When FePtNi$_{2}$ (Pmma) (uniaxially strained by +1.2% along [100]) is calculated with RPBE, the DOS near E$_{F}$ (about ±0.2 eV) is 0.723 states/eV per atom, the spin polarization around the Fermi energy is -55.57 % and the maximum site-projected spin moment is 2.995 μ_B.
When TaVSe$_{5}$ (I4mm) (1.5 GPa) is calculated with GGA-PBEsol, the DOS near E$_{F}$ (about ±0.2 eV) is 0.640 states/eV per atom and the maximum site-projected spin moment is 0.000 μ_B.
We ran SCAN on LaRu$_{2}$Ge$_{2}$ (I4/mmm) ((110) biaxial strain, ε = -2%) and found that its DOS near E$_{F}$ (about ±0.2 eV) is 0.422 states/eV per atom.
We ran GGA-PBE on AgAl3 (Cmmm) (+1.6% uniaxial strain along [010], other dimensions held) and found that its DOS near E$_{F}$ (about ±0.2 eV) is 0.357 states/eV per atom.
When InGa (C2/m) is calculated with GGA-PBEsol, the DOS near E$_{F}$ (about ±0.2 eV) is 0.398 states/eV per atom, the Fermi velocity averaged over the Fermi surface is 13.77 10⁵ m/s and the relative energy E$_{rel}$ vs. the CsCl-type polymorph is 6.81 meV atom⁻¹.
When WMo$_{3}$C$_{4}$ (Pmm2) (+2.4% biaxial (001) strain at constant perpendicular cell length) is calculated with LDA, the DOS near E$_{F}$ (about ±0.2 eV) is 0.214 states/eV per atom.
When PdNiGe2 (P21/m) (+1.5% biaxial strain in the (001) plane) is calculated with LDA, the DOS near E$_{F}$ (about ±0.2 eV) is 0.301 states/eV per atom, the strain energy per atom is 3.838 meV atom⁻¹ and the average in-plane stress (tensile positive) is 2.917 GPa.
We ran AM05 on Ge$_{2}$C$_{3}$ (R$\bar{3}$m) and found that its DOS near E$_{F}$ (about ±0.2 eV) is 0.189 states/eV per atom.
We ran GGA-PBE on TaTiRe$_{2}$ (P2/m) and found that its DOS near E$_{F}$ (about ±0.2 eV) is 0.519 states/eV per atom.
We ran GGA-PBE on A15 Nb$_{3}$Sb ((001) biaxial strain, ε = +1.6%) (remark: doubtful) and found that its DOS near E$_{F}$ (about ±0.2 eV) is 0.497 states/eV per atom.
We ran SCAN on Ni$_{2}$AsSb (P$\bar{6}$m2) (4 GPa) and found that its DOS near E$_{F}$ (about ±0.2 eV) is 0.413 states/eV per atom and its Fermi velocity averaged over the Fermi surface is 6.771 10⁵ m/s.
We ran GGA-PBEsol on MoCr$_{6}$Co (P$\bar{6}$m2) and found that its DOS near E$_{F}$ (about ±0.2 eV) is 1.673 states/eV per atom.
We ran LDA on PtRu2CoSi4 (Pm) and found that its DOS near E$_{F}$ (about ±0.2 eV) is 0.316 states/eV per atom and its maximum site-projected spin moment is 0.102 μ_B.
We ran GGA-PBE on Lu$_{2}$RhCoC$_{2}$ (Pmmm) ((100) biaxial strain, ε = -0.75%) and found that its DOS near E$_{F}$ (about ±0.2 eV) is 0.529 states/eV per atom.
When W$_{3}$Mo$_{2}$ (C2/m) is calculated with GGA-PBEsol, the DOS near E$_{F}$ (about ±0.2 eV) is 0.519 states/eV per atom.
When GaAl$_{3}$As$_{4}$ (P$\bar{3}$m1) ((11$\bar{2}$0) biaxial strain, ε = -3.6%) is calculated with GGA-PBEsol, the DOS near E$_{F}$ (about ±0.2 eV) is 0.285 states/eV per atom, the strain energy per atom is 20.54 meV atom⁻¹ and the average in-plane stress (tensile positive) is -5.040 GPa.
We ran SCAN on Rb$_{2}$AuInI$_{6}$ (Fm$\bar{3}$m) and found that its DOS near E$_{F}$ (about ±0.2 eV) is 0.218 states/eV per atom.
We ran GGA-PBE on TiNi$_{2}$Au (Fm$\bar{3}$m) and found that its DOS near E$_{F}$ (about ±0.2 eV) is 1.030 states/eV per atom and its Fermi velocity averaged over the Fermi surface is 3.104 10⁵ m/s.
When RbCuAlN2 (P-4m2) (-1% biaxial strain in the (001) plane) is calculated with LDA, the DOS near E$_{F}$ (about ±0.2 eV) is 0.329 states/eV per atom, the spin polarization around the Fermi energy is 20.41 % and the maximum site-projected spin moment is 0.338 μ_B.
We ran GGA-PBEsol on Li$_{4}$CoZnIn$_{2}$ (R3m) and found that its DOS near E$_{F}$ (about ±0.2 eV) is 0.451 states/eV per atom.
When Ga2NP (R3m) (on the lattice of Al2NP) is calculated with GGA-PBEsol, the DOS near E$_{F}$ (about ±0.2 eV) is 0.083 states/eV per atom.
When MoTiC2 (P3m1) (on the lattice of MoSiC2) is calculated with r²SCAN, the DOS near E$_{F}$ (about ±0.2 eV) is 0.494 states/eV per atom.
When LiLaAg$_{4}$Ge$_{4}$ (P4mm) is calculated with GGA-PBEsol, the DOS near E$_{F}$ (about ±0.2 eV) is 0.435 states/eV per atom.
We ran r²SCAN+rVV10 on Hf$_{4}$W$_{3}$ (Imm2) and found that its DOS near E$_{F}$ (about ±0.2 eV) is 0.952 states/eV per atom.